diamond-cubic germanium (Fd-3m, No. 227), $\mathrm{Ti_{i}}$ defect, at the measured lattice, charge +1, spin 3/2, about Td symmetry, nucleus: Ge with 4 Ge at 2.45 Å, 8.49 Å from the atom with the most spin, mean of 12 alike by DFT-HSE06 (remark: the isotropic part lacks core polarization) => principal ⁷³Ge hyperfine value (smallest in size) -0.49 MHz, principal ⁷³Ge hyperfine value (middle in size) -0.51 MHz, principal ⁷³Ge hyperfine value (largest in size) -0.52 MHz